α-Al2O3 (R-3c, #167), interstitial H atom adjacent to an O interstitial, charge +1; r2SCAN meta-GGA; Bader charge of Al (mean over 2 atoms 3.2 Å from the defect's centre): 2.51 e; Bader charge of O (one atom 3.5 Å from the defect's centre): -1.67 e